Simulation summary

Formula & Space group & Method & Result \\
\hline
tetragonal SnPdNi$_{2}$ & P4/mmm, No. 123 & DFT (PBEsol) & isotropic shear modulus μ (Hill approximation) 79.26 GPa; modulus of elasticity (Hill average) 208.1 GPa; maximum zone-centre vibrational frequency of the computational cell 259.8 cm^-1; polycrystalline Poisson's ratio ν (Hill average) 0.313; polycrystalline longitudinal sound velocity 5.271 km/s; aggregate shear-wave velocity V$_{S}$ 2.751 km/s \\
trigonal V$_{2}$TiBaO$_{8}$ & P-3m1, No. 164 & DFT (PBEsol) & isotropic shear modulus μ (Hill approximation) 33.63 GPa; modulus of elasticity (Hill average) 87.90 GPa; elastic stiffness coefficient c$_{11}$ 149.2 GPa; elastic stiffness coefficient c$_{12}$ 76.11 GPa; elastic stiffness coefficient c$_{13}$ 39.42 GPa \\
tetragonal Ca$_{3}$BaO$_{4}$ & P4/mmm, No. 123 & SevenNet-l3i5+D3(BJ) (machine-learned potential) & isotropic shear modulus μ (Hill approximation) 52.84 GPa; modulus of elasticity (Hill average) 132.6 GPa; elastic stiffness coefficient c$_{11}$ 165.3 GPa; elastic stiffness coefficient c$_{12}$ 67.43 GPa; elastic stiffness coefficient c$_{13}$ 45.15 GPa; elastic stiffness coefficient c$_{33}$ 166.1 GPa \\
tetragonal Zn$_{2}$PdTa & P4/mmm, No. 123 & PET-OMat-S (machine-learned potential) & isotropic shear modulus μ (Hill approximation) 49.69 GPa; modulus of elasticity (Hill average) 133.8 GPa; elastic stiffness coefficient c$_{11}$ 212.7 GPa; elastic stiffness coefficient c$_{12}$ 111.7 GPa; elastic stiffness coefficient c$_{13}$ 130.1 GPa; elastic stiffness coefficient c$_{33}$ 151.0 GPa \\
Sc4HfCd & P4/mmm & PET-OMat-S (machine-learned potential) & isotropic shear modulus μ (Hill approximation) 23.03 GPa; modulus of elasticity (Hill average) 61.51 GPa; elastic stiffness coefficient c$_{11}$ 96.40 GPa; elastic stiffness coefficient c$_{12}$ 27.55 GPa; elastic stiffness coefficient c$_{13}$ 60.35 GPa; elastic stiffness coefficient c$_{33}$ 76.72 GPa \\
orthorhombic Li$_{2}$NaF$_{3}$ & Immm, No. 71 & DFT (PBEsol) & isotropic shear modulus μ (Hill approximation) 27.89 GPa; modulus of elasticity (Hill average) 71.61 GPa; polycrystalline Poisson's ratio ν (Hill average) 0.284; polycrystalline longitudinal sound velocity 5.950 km/s; aggregate shear-wave velocity V$_{S}$ 3.268 km/s \\
cristobalite-type BPO4 & I-4 & DFT (PBEsol) & isotropic shear modulus μ (Hill approximation) 59.32 GPa; modulus of elasticity (Hill average) 131.6 GPa; elastic stiffness coefficient c$_{11}$ 144.5 GPa; elastic stiffness coefficient c$_{12}$ -38.80 GPa; elastic stiffness coefficient c$_{13}$ 42.90 GPa \\
trigonal Ca$_{2}$SrF$_{6}$ & P-31m, No. 162 & PET-MAD-S 1.6+D3(BJ) (machine-learned potential) & isotropic shear modulus μ (Hill approximation) 22.32 GPa; modulus of elasticity (Hill average) 59.05 GPa; elastic stiffness coefficient c$_{11}$ 105.0 GPa; elastic stiffness coefficient c$_{12}$ 56.66 GPa; elastic stiffness coefficient c$_{13}$ 48.87 GPa; elastic stiffness coefficient c$_{33}$ 48.25 GPa \\
TlGaCl3F3 & P1 & PET-MAD-S 1.6 (machine-learned potential) & isotropic shear modulus μ (Hill approximation) 17.71 GPa; modulus of elasticity (Hill average) 43.34 GPa; maximum zone-centre vibrational frequency of the computational cell 525.5 cm^-1; mixing energy relative to TlGaF$_{6}$ and TlGaCl$_{6}$ in the R-3 structure 40.37 meV/atom; polycrystalline Poisson's ratio ν (Hill average) 0.224; polycrystalline longitudinal sound velocity 3.205 km/s \\
monoclinic Cs$_{2}$HOCl & P2$_{1}$/m, No. 11 & MACE-MPA-0 (machine-learned potential) & isotropic shear modulus μ (Hill approximation) 5.63 GPa; modulus of elasticity (Hill average) 14.67 GPa; polycrystalline Poisson's ratio ν (Hill average) 0.304; polycrystalline longitudinal sound velocity 2.378 km/s; aggregate shear-wave velocity V$_{S}$ 1.261 km/s; θ$_{D}$ from the mean sound velocity 135.2 K \\
GaAl3P3N & Amm2 & DFT (PBEsol) & isotropic shear modulus μ (Hill approximation) 47.34 GPa; modulus of elasticity (Hill average) 121.5 GPa; polycrystalline Poisson's ratio ν (Hill average) 0.284; H$_{V}$ (empirical estimate) 7.149 GPa; polycrystalline longitudinal sound velocity 7.210 km/s; aggregate shear-wave velocity V$_{S}$ 3.962 km/s \\
orthorhombic In$_{4}$PdNiCa$_{2}$ & Amm2, No. 38 & MACE-MPA-0 (machine-learned potential) & isotropic shear modulus μ (Hill approximation) 27.18 GPa; modulus of elasticity (Hill average) 69.40 GPa; polycrystalline Poisson's ratio ν (Hill average) 0.277; polycrystalline longitudinal sound velocity 3.690 km/s; aggregate shear-wave velocity V$_{S}$ 2.050 km/s; θ$_{D}$ from the mean sound velocity 240.4 K \\
trigonal Al$_{4}$GaInP$_{6}$ & P3m1, No. 156 & PET-MAD-S 1.6 (machine-learned potential) & isotropic shear modulus μ (Hill approximation) 44.08 GPa; modulus of elasticity (Hill average) 111.3 GPa; elastic stiffness coefficient c$_{11}$ 141.4 GPa; elastic stiffness coefficient c$_{12}$ 53.66 GPa; elastic stiffness coefficient c$_{13}$ 35.95 GPa; elastic stiffness coefficient c$_{33}$ 170.3 GPa \\
Ga3Bi3TeSe5 & Cm & DFT (PBEsol) & isotropic shear modulus μ (Hill approximation) 30.22 GPa; modulus of elasticity (Hill average) 73.42 GPa; maximum zone-centre vibrational frequency of the computational cell 134.0 cm^-1; mixing energy relative to GaBiTe$_{2}$ and GaBiSe$_{2}$ in the R-3m structure 7.109 meV/atom; polycrystalline Poisson's ratio ν (Hill average) 0.215; polycrystalline longitudinal sound velocity 3.379 km/s \\
tetragonal BSi$_{2}$As & I-42d, No. 122 & DFT (PBEsol) & isotropic shear modulus μ (Hill approximation) 83.52 GPa; modulus of elasticity (Hill average) 200.5 GPa; elastic stiffness coefficient c$_{11}$ 197.7 GPa; elastic stiffness coefficient c$_{12}$ 67.70 GPa; elastic stiffness coefficient c$_{13}$ 70.15 GPa; elastic stiffness coefficient c$_{33}$ 191.4 GPa \\
CdZn5STe2Se3 & Cm & Stillinger-Weber (force field) & isotropic shear modulus μ (Hill approximation) 31.65 GPa; modulus of elasticity (Hill average) 82.76 GPa; maximum zone-centre vibrational frequency of the computational cell 415.2 cm^-1; mixing energy relative to CdZn$_{5}$SSe$_{5}$ and CdZn$_{5}$STe$_{5}$ in the Cm structure 14.43 meV/atom; polycrystalline Poisson's ratio ν (Hill average) 0.307; polycrystalline longitudinal sound velocity 4.615 km/s \\